the DyNiTl (11-21) surface (P-62m, No. 189) (no spin) was studied in DFT (r2SCAN), where its surface energy equals 1.1 J/m².

the orthorhombic germanium monoselenide (201) surface was studied in r²SCAN+rVV10, where its surface energy equals 0.3 J/m².

Within r²SCAN+rVV10, Cd2Al4Cr6Te15 (P31m) is found to have a formation energy of -0.5 eV per atom.

Within r²SCAN+rVV10, Ba4Sb3 (I-43d, No. 220) is found to have a formation energy of -1.3 eV per atom.

Mo3Co2Si3 (Pm, No. 6) was studied in DFT (r2SCAN) (remark: the magnetic order is undecided), where its largest atomic moment equals 0.97 μB, its magnetisation equals 0.00 T, its size of the spin polarisation at Fermi level equals 0.00 % and its lead of parallel spins over the best other order equals -2 meV per magnetic atom.

Ni4GaN (Cmmm) was studied in DFT (r2SCAN), where its shear modulus equals 72 GPa and its Young's modulus equals 193 GPa.

Within HSE06+D3, ZnAu2O4 (I41/amd, No. 141) is found to have a formation energy of -0.3 eV per atom.

monoclinic TiO (C2/m) was studied in r²SCAN+U, where its density equals 4.77 g/cm³ and its energy above competing phases equals 19 meV/atom. In experiments on it, the density is 4.93 g/cm³ (α, monoclinic, theoretical density).